Relaxed structures from a DFT study of these cases:
- a Ga vacancy with added H near the interface of SiO2 on the polar faces of GaN
- a Ga vacancy near the interface of SiO2 on the polar faces of GaN

They can include metastable forms and reference structures, such as a clean host or a free molecule. Learned potentials proposed many of the starting structures, and made any amorphous part.

A periodic cell (Ga78H7N75O73Si33), relaxed in r2SCAN:
266
Lattice="11.4786 0 0 -0.4415 11.4701 0 0.483 -0.349 25.1699" pbc="T T T"
N 2.291 8.859 0.424
N 8.45 7.213 0.502
N 4.585 11.124 0.59
N 9.37 4.193 0.691
N 6.238 4.892 0.734
N 3.211 5.744 0.706
N 0.104 6.49 0.704
N 5.402 8.021 0.673
N 1.876 0.472 0.837
N 0.997 3.479 0.841
N 10.698 9.573 0.815
N 7.713 10.365 0.831
N 10.304 1.2 0.897
N 7.187 1.939 0.884
N 4.098 2.735 0.954
Ga 10.242 7.746 1.244
Ga 4.062 9.358 1.201
Ga 3.707 0.895 1.334
Ga 8.003 5.443 1.257
Ga 1.867 7.072 1.25
Ga 7.188 8.559 1.312
Ga 1.017 10.101 1.306
Ga 6.75 0.126 1.368
Ga 8.966 2.442 1.429
Ga 2.75 4.007 1.427
Ga 11.11 4.751 1.354
Ga 4.986 6.213 1.36
Ga 0.553 1.714 1.494
Ga 5.868 3.197 1.514
Ga 9.445 10.9 1.484
N 8.045 5.504 3.246
N 1.88 7.054 3.234
N 10.236 7.785 3.234
N 4.076 9.329 3.201
N 6.741 0.135 3.325
N 3.663 0.903 3.316
N 11.132 4.733 3.314
N 4.972 6.266 3.302
N 7.177 8.547 3.264
N 1.005 10.081 3.269
N 0.57 1.687 3.415
N 8.94 2.448 3.382
N 5.854 3.201 3.428
N 2.751 3.986 3.36
N 9.407 10.856 3.407
Ga 3.199 5.78 3.933
Ga 0.103 6.533 3.896
Ga 8.491 7.27 3.924
Ga 5.399 8.063 3.902
Ga 2.333 8.823 3.91
Ga 10.727 9.549 3.94
Ga 4.533 11.094 3.938
Ga 1.9 0.385 3.957
Ga 10.275 1.179 4.02
Ga 7.177 1.911 4.002
Ga 4.07 2.689 3.994
Ga 0.986 3.484 3.992
Ga 9.36 4.25 3.959
Ga 6.303 5.006 3.969
Ga 7.621 10.329 3.954
N 1.883 0.385 5.912
N 7.161 1.93 5.939
N 4.064 2.704 5.946
N 0.983 3.469 5.925
N 9.354 4.255 5.912
N 6.289 5.012 5.916
N 3.21 5.77 5.88
N 0.106 6.529 5.872
N 8.487 7.28 5.885
N 5.409 8.065 5.875
N 2.329 8.83 5.866
N 10.73 9.56 5.896
N 7.621 10.338 5.902
N 4.538 11.111 5.893
N 10.273 1.169 5.966
Ga 3.643 0.898 6.55
Ga 8.926 2.459 6.537
Ga 11.132 4.737 6.529
Ga 4.968 6.287 6.537
Ga 1.889 7.045 6.494
Ga 10.245 7.796 6.539
Ga 9.395 10.823 6.544
Ga 6.744 0.139 6.557
Ga 0.582 1.675 6.563
Ga 5.845 3.227 6.556
Ga 2.736 4.002 6.555
Ga 8.035 5.519 6.594
Ga 7.166 8.562 6.566
Ga 4.095 9.331 6.557
Ga 1.003 10.082 6.566
N 1.906 7.039 8.423
N 6.761 0.149 8.513
N 3.631 0.922 8.5
N 0.599 1.668 8.52
N 8.913 2.457 8.465
N 5.835 3.239 8.506
N 2.707 4.018 8.499
N 11.129 4.712 8.473
N 4.955 6.22 8.495
N 10.236 7.792 8.496
N 7.317 8.602 8.466
N 3.997 9.435 8.454
N 0.991 10.091 8.543
N 9.435 10.818 8.495
N 8.015 5.508 8.561
H 5.189 7.16 8.829
Ga 10.258 1.176 9.023
Ga 0.143 6.511 9.008
Ga 7.156 1.95 9.137
Ga 4.044 2.737 9.073
Ga 9.36 4.222 9.137
Ga 2.34 8.786 9.137
Ga 4.547 11.125 9.12
Ga 1.903 0.392 9.226
Ga 0.968 3.456 9.193
Ga 3.19 5.775 9.203
Ga 8.453 7.282 9.233
Ga 10.726 9.533 9.218
Ga 7.646 10.328 9.18
Ga 6.262 4.986 9.269
N 10.226 1.177 10.898
N 0.225 6.516 10.869
N 3.981 2.754 10.956
N 7.123 1.948 11.084
N 9.351 4.205 11.072
N 3.231 5.759 11.117
N 2.386 8.788 11.068
N 7.738 10.354 11.12
N 4.539 11.135 11.092
N 0.894 3.423 11.212
N 8.507 7.264 11.198
N 1.926 0.398 11.278
N 6.21 4.946 11.269
N 10.794 9.481 11.252
Ga 4.177 9.288 11.435
Ga 11.1 4.839 11.613
N 5.494 8.036 11.581
Ga 6.793 0.142 11.701
Ga 3.753 1.026 11.727
Ga 0.428 1.56 11.714
Ga 8.917 2.413 11.672
Ga 5.717 3.11 11.74
Ga 10.347 7.591 11.681
Ga 9.53 10.898 11.692
Ga 2.713 3.995 11.808
Ga 8.01 5.448 11.788
Ga 1.902 7.008 11.789
Ga 1.116 10.018 11.908
Ga 4.918 6.268 12.029
Ga 7.265 8.614 11.952
O 10.639 6.038 13.065
O 10.957 0.331 13.194
O 4.89 2.041 13.211
H 2.701 3.943 13.333
H 1.675 6.942 13.295
O 6.688 -0.153 13.449
O 8.97 2.033 13.443
O 8.194 5.293 13.575
O 7.569 8.997 13.723
O 1.487 9.757 13.655
O 4.775 6.214 13.867
Si 9.84 0.961 14.271
Si 9.614 5.581 14.258
Si 7.12 10.389 14.43
Si 4.974 2.426 14.814
O 8.507 11.192 14.819
O 6.091 3.621 14.878
O 3.199 8.067 14.894
Si 2.407 9.48 14.935
O 10.159 4.268 14.999
O 3.557 10.637 14.965
Si 3.921 6.646 15.166
O 3.53 2.939 15.328
O 9.628 6.84 15.278
O 2.768 5.507 15.408
O 10.613 1.698 15.481
O 5.433 1.197 15.747
O 0.996 3.497 15.727
O 6.119 10.243 15.713
Si 10.907 3.217 15.967
Si 2.504 4.015 15.97
O 7.375 5.846 16.036
Si 4.75 11.075 15.978
Si 6.792 4.314 16.168
O 1.544 9.538 16.292
Si 8.525 6.948 16.443
O 4.779 6.788 16.577
O 7.921 3.302 16.721
O 8.189 8.523 16.67
O 10.507 9.87 16.859
O 5.633 4.439 17.302
O 10.362 3.35 17.504
Si 0.505 9.583 17.501
Si 9.028 9.65 17.495
O 4.244 10.801 17.491
O 2.669 4.052 17.556
O 8.117 10.974 17.695
Si 5.279 5.924 17.877
O 9.125 6.463 17.868
Si 8.829 3.203 18.069
O 0.527 8.162 18.303
O 0.93 10.787 18.521
O 6.613 6.424 18.701
O 8.576 1.818 18.846
Si 2.759 4.848 18.941
O 4.08 5.794 18.948
Si 4.88 -0.175 19.02
Si 8.013 0.314 19.006
O 9.379 9.186 19.015
O 8.367 4.362 19.114
Si 8.149 5.971 19.069
O 6.423 0.275 19.156
O 1.468 5.794 19.182
O 3.993 1.164 19.273
Si 1.003 7.29 19.586
Si 1.199 -0.147 20.049
O 2.889 3.659 20.006
O 4.024 10.051 20.004
O 2.284 8.033 20.235
O 1.649 1.39 20.282
Si 3.125 2.094 20.292
Si 9.439 10.1 20.36
O 8.149 11.068 20.351
O 8.613 6.631 20.461
O 10.695 11.107 20.462
O 11.25 7.121 20.651
Si 2.872 9.37 20.933
O 1.671 10.447 21.05
Si 9.791 7.364 21.298
O 9.512 8.952 21.482
O 3.964 2.18 21.668
O 5.353 0.03 22.322
O 3.245 8.933 22.463
Si 4.837 1.466 22.8
O 9.675 6.753 22.823
O 5.734 8.955 23.389
O 4.913 4.46 23.499
O 11.062 4.581 23.53
O 2.32 5.043 23.549
O 1.116 7.648 23.494
O 6.05 2.231 23.569
O 9.769 2.225 23.609
O 8.36 4.414 23.62
O 6.976 6.561 23.641
O 1.118 1.196 23.718
O 7.787 -0.247 23.791
O 4.277 6.905 23.785
O 8.321 8.636 23.817
Si 2.281 8.704 23.766
Ga 5.601 10.693 23.768
O 9.913 10.654 23.814
O 3.7 1.024 23.943
Ga 0.753 5.899 23.911
Si 8.53 7.051 23.929
O 1.629 10.201 23.863
Si 9.787 3.766 24.035
Ga 6.6 4.002 23.954
Ga 10.853 0.896 24.091
Si 3.771 5.38 24.077
Si 5.735 7.555 24.071
Si 2.306 0.28 24.245
Si 8.445 10.171 24.23
H 7.642 1.561 25.028
H 1.488 3.077 24.987
H 11.126 9.345 24.968
H 4.661 2.414 25.109

A periodic cell (Ga78H7N75O73Si33, charge +1, net moment 1 μB), relaxed in r2SCAN:
266
Lattice="11.4786 0 0 -0.4415 11.4701 0 0.483 -0.349 25.1699" pbc="T T T"
N 2.292 8.862 0.428
N 8.449 7.217 0.506
N 4.585 11.128 0.599
N 9.371 4.197 0.697
N 6.239 4.897 0.741
N 3.213 5.747 0.713
N 0.106 6.493 0.708
N 5.4 8.024 0.681
N 1.878 0.476 0.84
N 0.998 3.483 0.847
N 10.699 9.576 0.819
N 7.713 10.368 0.838
N 10.305 1.203 0.902
N 7.188 1.943 0.89
N 4.098 2.738 0.956
Ga 10.243 7.749 1.245
Ga 4.06 9.361 1.206
Ga 3.706 0.898 1.339
Ga 8.006 5.447 1.261
Ga 1.866 7.075 1.253
Ga 7.189 8.563 1.315
Ga 1.016 10.104 1.308
Ga 6.752 0.13 1.373
Ga 8.969 2.446 1.433
Ga 2.75 4.01 1.432
Ga 11.111 4.754 1.357
Ga 4.987 6.217 1.365
Ga 0.554 1.718 1.495
Ga 5.869 3.2 1.516
Ga 9.446 10.903 1.486
N 1.883 7.057 3.241
N 10.24 7.789 3.239
N 4.077 9.333 3.212
N 6.742 0.139 3.332
N 3.663 0.908 3.322
N 11.134 4.736 3.321
N 8.047 5.506 3.252
N 4.973 6.268 3.311
N 7.178 8.55 3.273
N 1.006 10.086 3.273
N 0.571 1.692 3.419
N 8.941 2.451 3.388
N 5.855 3.204 3.432
N 2.753 3.99 3.368
N 9.408 10.86 3.411
Ga 3.199 5.783 3.937
Ga 0.105 6.536 3.898
Ga 8.497 7.271 3.923
Ga 5.4 8.065 3.898
Ga 2.328 8.827 3.91
Ga 10.728 9.553 3.941
Ga 4.533 11.101 3.937
Ga 1.9 0.39 3.958
Ga 10.277 1.183 4.022
Ga 7.18 1.915 4.005
Ga 4.072 2.693 3.997
Ga 0.987 3.487 3.994
Ga 9.363 4.253 3.962
Ga 6.305 5.008 3.972
Ga 7.625 10.334 3.953
N 1.885 0.389 5.917
N 7.164 1.928 5.945
N 0.987 3.471 5.934
N 9.359 4.255 5.92
N 6.293 5.013 5.925
N 3.213 5.772 5.892
N 0.112 6.531 5.881
N 8.493 7.281 5.888
N 5.409 8.06 5.89
N 2.326 8.833 5.875
N 10.73 9.564 5.9
N 7.622 10.34 5.909
N 4.538 11.113 5.901
N 10.275 1.172 5.971
N 4.068 2.706 5.953
Ga 8.93 2.46 6.54
Ga 11.136 4.739 6.529
Ga 4.97 6.28 6.541
Ga 1.891 7.047 6.494
Ga 10.252 7.799 6.535
Ga 7.172 8.559 6.523
Ga 4.095 9.33 6.513
Ga 9.398 10.829 6.544
Ga 6.745 0.14 6.562
Ga 3.642 0.903 6.55
Ga 0.584 1.678 6.565
Ga 5.85 3.226 6.557
Ga 2.74 4.002 6.553
Ga 8.041 5.52 6.594
Ga 0.998 10.09 6.566
N 1.915 7.044 8.44
N 3.95 9.487 8.442
N 6.761 0.153 8.522
N 3.631 0.919 8.506
N 0.6 1.672 8.526
N 8.916 2.459 8.47
N 5.838 3.24 8.51
N 2.709 4.017 8.508
N 11.134 4.717 8.484
N 4.958 6.215 8.511
N 10.249 7.798 8.5
N 7.387 8.623 8.454
N 0.989 10.102 8.55
N 9.424 10.821 8.498
N 8.021 5.511 8.565
H 5.183 7.143 8.879
Ga 10.263 1.181 9.027
Ga 0.14 6.52 8.997
Ga 7.162 1.959 9.143
Ga 4.048 2.737 9.071
Ga 9.365 4.22 9.14
Ga 2.293 8.795 9.147
Ga 1.901 0.402 9.234
Ga 0.967 3.455 9.194
Ga 3.185 5.771 9.187
Ga 8.501 7.261 9.245
Ga 10.723 9.549 9.218
Ga 7.66 10.38 9.206
Ga 4.557 11.176 9.151
Ga 6.272 4.98 9.273
N 10.231 1.181 10.903
N 0.228 6.526 10.876
N 3.988 2.755 10.956
N 7.127 1.951 11.091
N 9.361 4.207 11.076
N 3.235 5.758 11.136
N 2.387 8.805 11.08
N 7.74 10.363 11.136
N 4.542 11.144 11.106
N 0.9 3.427 11.224
N 8.515 7.265 11.203
N 1.931 0.408 11.292
N 6.219 4.947 11.271
N 10.794 9.489 11.256
N 5.5 8.04 11.496
Ga 4.188 9.3 11.453
Ga 11.105 4.838 11.623
Ga 6.799 0.152 11.725
Ga 0.427 1.562 11.73
Ga 8.922 2.415 11.68
Ga 5.725 3.112 11.745
Ga 1.909 7.022 11.715
Ga 10.346 7.607 11.692
Ga 9.532 10.905 11.703
Ga 3.758 1.034 11.751
Ga 2.721 3.98 11.794
Ga 8.019 5.447 11.79
Ga 7.262 8.614 11.943
Ga 1.104 10.04 11.919
Ga 4.947 6.278 12.018
O 10.674 6.047 13.076
O 10.964 0.339 13.2
O 4.889 2.028 13.206
H 2.725 3.925 13.327
H 1.704 6.952 13.269
O 8.954 2.012 13.445
O 6.667 -0.178 13.463
O 8.221 5.288 13.571
O 7.536 8.966 13.72
O 1.454 9.732 13.66
O 4.801 6.221 13.847
Si 9.831 0.948 14.278
Si 9.635 5.577 14.264
Si 7.11 10.36 14.434
Si 4.975 2.409 14.815
O 3.152 8.021 14.824
O 8.508 11.158 14.795
O 6.087 3.607 14.872
Si 2.391 9.455 14.931
O 10.184 4.254 14.982
O 3.559 10.591 14.953
Si 3.916 6.621 15.132
O 3.525 2.919 15.316
O 2.755 5.473 15.321
O 9.639 6.83 15.284
O 10.588 1.683 15.495
O 5.419 1.171 15.739
O 0.996 3.457 15.727
O 6.115 10.221 15.723
Si 2.497 3.999 15.948
Si 10.902 3.201 15.972
O 7.367 5.85 16.017
Si 4.741 11.049 15.977
Si 6.789 4.316 16.158
O 1.553 9.498 16.298
Si 8.521 6.945 16.438
O 4.74 6.773 16.556
O 7.922 3.309 16.709
O 8.192 8.523 16.654
O 10.514 9.858 16.85
O 5.626 4.443 17.287
O 10.355 3.355 17.504
O 2.678 4.103 17.524
Si 0.505 9.565 17.503
Si 9.032 9.646 17.485
O 4.223 10.779 17.484
O 8.129 10.976 17.678
Si 5.268 5.925 17.866
O 9.116 6.46 17.862
Si 8.819 3.205 18.066
O 0.519 8.149 18.309
O 0.935 10.772 18.515
O 6.604 6.433 18.679
O 8.563 1.818 18.834
Si 2.759 4.858 18.933
O 4.08 5.805 18.947
Si 4.875 -0.19 19.011
Si 8.012 0.309 18.988
O 9.375 9.18 19.006
O 6.42 0.257 19.128
O 8.348 4.363 19.108
Si 8.136 5.973 19.063
O 1.464 5.79 19.194
O 3.994 1.153 19.263
Si 0.994 7.284 19.597
Si 1.195 -0.154 20.04
O 2.894 3.647 19.971
O 4.024 10.047 20.01
O 2.273 8.031 20.247
O 1.641 1.387 20.26
Si 3.117 2.084 20.27
O 8.144 11.066 20.336
Si 9.431 10.095 20.35
O 8.599 6.63 20.457
O 10.692 11.097 20.452
O 11.239 7.115 20.657
Si 2.866 9.37 20.935
O 1.671 10.454 21.05
Si 9.777 7.362 21.295
O 9.496 8.95 21.477
O 3.944 2.171 21.656
O 5.389 0.051 22.321
O 3.245 8.947 22.469
Si 4.822 1.475 22.79
O 9.666 6.755 22.823
O 5.724 8.96 23.399
O 4.913 4.46 23.503
O 11.064 4.581 23.534
O 1.12 7.645 23.495
O 9.762 2.226 23.62
O 6.031 2.252 23.558
O 8.365 4.422 23.624
O 2.32 5.036 23.558
O 6.972 6.56 23.65
O 1.118 1.202 23.724
O 7.783 -0.24 23.802
O 4.278 6.901 23.786
O 8.311 8.639 23.823
Si 2.278 8.707 23.768
Ga 5.599 10.695 23.784
O 9.911 10.656 23.82
O 3.704 1.003 23.933
Ga 0.753 5.898 23.911
Si 8.528 7.054 23.932
O 1.616 10.199 23.87
Si 9.789 3.768 24.04
Ga 6.609 4.03 23.958
Ga 10.853 0.898 24.092
Si 3.768 5.38 24.085
Si 5.732 7.559 24.077
Si 2.3 0.278 24.248
Si 8.444 10.174 24.234
H 7.652 1.564 25.034
H 1.49 3.082 24.993
H 11.126 9.349 24.972
H 4.659 2.418 25.111

A periodic cell (Ga78H7N75O73Si33, charge +1, net moment 1 μB), relaxed in r2SCAN:
266
Lattice="11.4786 0 0 -0.4415 11.4701 0 0.483 -0.349 25.1699" pbc="T T T"
N 2.292 8.863 0.425
N 8.45 7.218 0.505
N 4.587 11.128 0.597
N 9.372 4.197 0.694
N 6.241 4.897 0.738
N 3.213 5.747 0.709
N 0.105 6.493 0.705
N 5.401 8.025 0.678
N 1.878 0.475 0.838
N 0.998 3.483 0.844
N 10.699 9.576 0.819
N 7.714 10.368 0.837
N 10.306 1.203 0.9
N 7.189 1.942 0.888
N 4.098 2.737 0.951
Ga 1.866 7.076 1.248
Ga 10.243 7.749 1.244
Ga 4.061 9.361 1.204
Ga 3.707 0.898 1.336
Ga 8.008 5.448 1.259
Ga 7.19 8.563 1.315
Ga 1.016 10.104 1.306
Ga 6.754 0.129 1.374
Ga 8.97 2.447 1.43
Ga 2.751 4.009 1.427
Ga 11.112 4.754 1.355
Ga 4.987 6.218 1.361
Ga 0.555 1.718 1.494
Ga 5.869 3.199 1.512
Ga 9.447 10.904 1.486
N 8.05 5.508 3.25
N 1.882 7.058 3.235
N 10.239 7.789 3.239
N 4.077 9.333 3.21
N 6.744 0.138 3.333
N 3.665 0.909 3.319
N 11.135 4.737 3.318
N 4.973 6.268 3.307
N 7.178 8.55 3.273
N 1.007 10.086 3.271
N 0.572 1.692 3.417
N 8.942 2.452 3.386
N 5.856 3.203 3.428
N 2.754 3.989 3.362
N 9.407 10.86 3.412
Ga 3.197 5.783 3.928
Ga 0.106 6.536 3.896
Ga 8.496 7.273 3.926
Ga 5.401 8.065 3.897
Ga 2.329 8.828 3.907
Ga 10.729 9.553 3.939
Ga 4.534 11.101 3.936
Ga 1.901 0.391 3.956
Ga 10.277 1.183 4.02
Ga 7.181 1.915 4.003
Ga 4.073 2.694 3.994
Ga 0.988 3.488 3.991
Ga 9.365 4.254 3.959
Ga 6.308 5.007 3.964
Ga 7.625 10.332 3.958
N 1.887 0.391 5.915
N 7.165 1.928 5.943
N 0.988 3.472 5.931
N 9.36 4.256 5.917
N 6.299 5.012 5.914
N 3.208 5.773 5.88
N 0.112 6.532 5.879
N 8.492 7.286 5.895
N 5.411 8.062 5.888
N 2.327 8.833 5.872
N 10.733 9.566 5.897
N 7.624 10.334 5.916
N 4.539 11.113 5.899
N 10.276 1.173 5.969
N 4.069 2.709 5.951
Ga 3.644 0.905 6.548
Ga 8.931 2.461 6.538
Ga 11.137 4.74 6.527
Ga 4.97 6.283 6.521
Ga 1.892 7.048 6.492
Ga 10.255 7.801 6.533
Ga 7.176 8.559 6.54
Ga 4.094 9.33 6.511
Ga 9.402 10.829 6.542
Ga 6.747 0.14 6.56
Ga 0.585 1.679 6.563
Ga 5.852 3.229 6.555
Ga 2.741 4.005 6.552
Ga 8.042 5.52 6.592
Ga 1.001 10.092 6.564
N 1.911 7.047 8.437
N 3.95 9.487 8.44
N 6.764 0.147 8.52
N 3.633 0.921 8.504
N 0.599 1.67 8.524
N 8.918 2.459 8.468
N 5.843 3.235 8.508
N 2.7 4.012 8.507
N 11.133 4.719 8.482
N 4.921 6.062 8.455
N 10.244 7.803 8.497
N 7.24 8.58 8.504
N 0.992 10.103 8.547
N 9.421 10.815 8.494
N 8.026 5.515 8.563
H 6.321 8.327 8.875
Ga 10.262 1.173 9.023
Ga 0.134 6.525 8.994
Ga 7.168 1.952 9.143
Ga 4.048 2.742 9.07
Ga 9.366 4.221 9.138
Ga 2.295 8.795 9.145
Ga 4.557 11.179 9.15
Ga 1.902 0.403 9.232
Ga 0.959 3.453 9.196
Ga 3.172 5.777 9.198
Ga 8.503 7.276 9.228
Ga 10.727 9.551 9.215
Ga 7.668 10.364 9.191
Ga 6.288 4.982 9.286
N 10.23 1.178 10.899
N 0.226 6.525 10.873
N 3.989 2.755 10.956
N 7.128 1.948 11.089
N 9.36 4.207 11.074
N 3.229 5.757 11.141
N 2.385 8.804 11.078
N 7.741 10.356 11.126
N 4.542 11.141 11.105
N 0.897 3.426 11.223
N 8.515 7.268 11.193
N 1.932 0.408 11.289
N 6.223 4.946 11.274
N 10.795 9.49 11.253
N 5.496 8.038 11.499
Ga 4.184 9.296 11.454
Ga 11.104 4.838 11.621
Ga 6.801 0.146 11.718
Ga 3.759 1.034 11.749
Ga 0.425 1.56 11.728
Ga 8.923 2.414 11.678
Ga 5.727 3.11 11.746
Ga 1.904 7.024 11.72
Ga 10.344 7.608 11.687
Ga 9.531 10.903 11.699
Ga 2.719 3.978 11.796
Ga 8.022 5.45 11.788
Ga 7.264 8.612 11.942
Ga 1.104 10.04 11.917
Ga 4.944 6.277 12.015
O 10.674 6.048 13.074
O 10.966 0.339 13.196
O 4.889 2.029 13.207
H 2.72 3.918 13.328
H 1.692 6.956 13.271
O 8.957 2.013 13.443
O 6.672 -0.177 13.458
O 8.221 5.296 13.569
O 7.535 8.965 13.719
O 1.459 9.738 13.658
O 4.801 6.213 13.845
Si 9.833 0.948 14.275
Si 9.636 5.58 14.263
Si 7.112 10.362 14.431
Si 4.976 2.41 14.815
O 3.157 8.023 14.816
O 8.511 11.158 14.792
O 6.091 3.606 14.87
Si 2.395 9.455 14.928
O 10.18 4.255 14.981
O 3.563 10.592 14.954
Si 3.919 6.621 15.129
O 3.528 2.921 15.32
O 2.755 5.477 15.323
O 9.643 6.832 15.283
O 10.591 1.684 15.492
O 5.421 1.172 15.738
O 0.997 3.461 15.719
O 6.119 10.224 15.72
Si 2.497 4.002 15.947
Si 10.904 3.202 15.968
O 7.371 5.85 16.017
Si 4.744 11.05 15.977
Si 6.791 4.316 16.157
O 1.557 9.494 16.295
Si 8.525 6.946 16.437
O 4.744 6.777 16.552
O 7.922 3.309 16.709
O 8.194 8.523 16.654
O 10.518 9.855 16.849
O 5.626 4.445 17.283
O 10.358 3.356 17.5
O 2.668 4.106 17.525
Si 0.509 9.561 17.501
Si 9.036 9.646 17.485
O 4.228 10.779 17.485
O 8.134 10.976 17.677
Si 5.271 5.928 17.861
O 9.119 6.46 17.862
Si 8.822 3.207 18.064
O 0.524 8.145 18.306
O 0.94 10.768 18.514
O 6.607 6.434 18.676
O 8.569 1.819 18.833
Si 2.762 4.86 18.933
O 4.081 5.809 18.941
Si 4.882 -0.191 19.012
Si 8.018 0.31 18.987
O 9.38 9.181 19.006
O 6.426 0.258 19.127
O 8.351 4.364 19.107
Si 8.138 5.974 19.062
O 1.468 5.79 19.205
O 4 1.151 19.267
Si 0.996 7.286 19.599
Si 1.2 -0.151 20.036
O 2.908 3.649 19.968
O 4.034 10.045 20.01
O 1.64 1.393 20.246
O 2.271 8.039 20.25
Si 3.12 2.085 20.267
O 8.151 11.07 20.335
Si 9.436 10.096 20.35
O 8.6 6.631 20.456
O 10.7 11.094 20.454
O 11.239 7.119 20.656
Si 2.871 9.376 20.936
O 1.685 10.469 21.049
Si 9.777 7.364 21.294
O 9.496 8.951 21.477
O 3.934 2.166 21.661
O 5.396 0.052 22.316
O 3.247 8.953 22.471
Si 4.822 1.472 22.788
O 9.667 6.755 22.822
O 5.726 8.961 23.396
O 4.915 4.462 23.498
O 11.064 4.58 23.53
O 1.123 7.643 23.491
O 9.764 2.225 23.618
O 6.028 2.253 23.557
O 8.365 4.42 23.62
O 2.321 5.036 23.555
O 6.973 6.56 23.648
O 1.121 1.203 23.723
O 7.785 -0.239 23.801
O 4.28 6.902 23.783
O 8.311 8.64 23.821
Si 2.277 8.708 23.767
Ga 5.601 10.696 23.782
O 9.912 10.656 23.819
O 3.709 0.991 23.932
Ga 0.754 5.898 23.908
Si 8.529 7.056 23.931
O 1.609 10.197 23.869
Si 9.79 3.767 24.037
Ga 6.609 4.031 23.955
Ga 10.855 0.898 24.091
Si 3.769 5.381 24.081
Si 5.734 7.559 24.075
Si 2.3 0.275 24.246
Si 8.445 10.174 24.233
H 7.654 1.56 25.032
H 1.488 3.081 24.989
H 11.126 9.349 24.972
H 4.66 2.417 25.106
